DFT results

With r²SCAN, we obtain for PtPdGeSi (Pm) (under uniaxial strain of +2% in the [001] direction) an a of 5.686 Å, a unit-cell edge length b of 3.546 Å, a lattice parameter c of 6.236 Å, a volumetric mass density of 10.62 g/cm³, an average nearest-neighbor distance of 2.463 Å and a minimum distance from Pt to its nearest neighbors of 2.401 Å. Calculations on BaIn2SnO6 (R-3) with HLE17 yield an electron effective mass of 0.42 m₀.